First-principles data

Task: estimate the r2SCAN on r2SCAN+rVV10 geometries result for 2H-MoTe2 (P63/mmc) with a substitutional As_Te density of 4.1×10²⁰ cm⁻³ (1.56% of the Te sublattice) (layered bulk, neutral dopants in a periodic supercell, undoped r2SCAN+rVV10 lattice parameters, without SOC) (remark: the same calculation in HSE06 missed its lab check).
Answer: m_opt (pristine host, rigid-band model, equal hole density) 1.33 m_0 and unscreened plasma frequency ħω_p (rigid-band model of the undoped host, same hole density) 0.649 eV

Q: What does TASK on r2SCAN geometries give for GaAlAs2 (P-4m2) with Si on 6.25% of the Al sites (6.8×10²⁰ cm⁻³) (ordered alloy, periodic array of neutral dopants, at the undoped r2SCAN lattice, no spin-orbit coupling) (remark: the same calculation in HSE06 missed its lab check)?
A: The optical effective mass for the same electron doping modeled by a rigid Fermi-level shift in the undoped host is 0.337 m_0 and the unscreened plasmon energy of the undoped host at matched electron density in the rigid-band approximation (RBA) is 1.67 eV.

Task: estimate the HSE06 on r2SCAN geometries result for cubic SiC (3C, F-43m) with 3.7% of the carbon atoms replaced by indium (1.8×10²¹ cm⁻³) (neutral dopants in a periodic supercell, undoped r2SCAN lattice parameters, without SOC) (remark: this method missed its lab check; dopant states pin the Fermi level, so the carrier count is an estimate).
Answer: optical effective mass for the same electron doping modeled by a rigid Fermi-level shift in the undoped host 0.295 m_0 and unscreened plasmon energy of the undoped host at matched electron density in the rigid-band approximation (RBA) 0.647 eV

Q: What does r²SCAN give for Bi-substituted Si3Ge (P-4m2, 1.04% of Si atoms replaced, dopant density 3.8×10²⁰ cm⁻³) (chemically ordered alloy, supercell of neutral dopants, mm2 dopant site with 2 Si and 2 Ge nearest neighbors, lattice constants from undoped r2SCAN, SOC not included) (remark: the same calculation in HSE06 missed its lab check; another form is close in energy, and other methods may prefer it; the sampled k-points may miss some valleys)?
A: The conductivity effective mass of the undoped host with an equal electron concentration in jellium is 0.432 m_0 and the bare plasma energy of the jellium-doped host at the same electron density is 1.10 eV.

Q: What does HSE06 on r2SCAN+rVV10 geometries give for 2H-MoTe2 (P63/mmc) with a substitutional Sb_Te density of 5.4×10²⁰ cm⁻³ (2.08% of the Te sublattice) (layered bulk, neutral dopants in a periodic supercell, undoped r2SCAN+rVV10 lattice parameters, without SOC) (remark: this method missed its lab check)?
A: The m_opt (pristine host, rigid-band model, equal hole density) is 1.12 m_0 and the unscreened plasma frequency ħω_p (rigid-band model of the undoped host, same hole density) is 0.814 eV.